DFT results

| compound | case | theory | remark | result |
|---|---|---|---|---|
| a-SiO2 terminated by OH at an areal density of 4.1 nm⁻² | band of the O-H stretch of hydrogen-bonded OH bonded to Si (the higher in wavenumber of 2 such; one mode per cell) at the reacting site after the step O-H* + SiH3(NiPr2) → O-SiH3* + HNiPr2, supercell cross-section 1.5 nm² | rev-vdW-DF2 | one small patch, and a learned potential made the glass; the product may have lower forms | average length of the bonds undergoing the stretching vibration 0.986 Å |
| (NH2 + H)/Si(100)-(2×1) with one pair on every dimer and all pairs oriented alike along the row | band of the antisymmetric N-H stretch of NH2 bonded to Si (4 modes per cell) at the reacting site before the step N-H* + HfCl4 → N-HfCl3* + HCl, supercell cross-section 1.2 nm² | rev-vdW-DF2 | - | average length of the bonds undergoing the stretching vibration 1.024 Å |
| β-Si3N4(0001) with 6.0 NH2/nm² and 6.0 NH/nm² | band of the antisymmetric C-H stretch of CH3 bonded to Si (4 modes per cell) at the reacting site after the step N-H* + SiMe3(NMe2) → N-SiMe2(NMe2)* + CH4, supercell cross-section 1.5 nm² | r²SCAN+rVV10 | the product may have lower forms | average length of the bonds undergoing the stretching vibration 1.095 Å; Cartesian interatomic force constant along the bond 29.9 eV/Å² |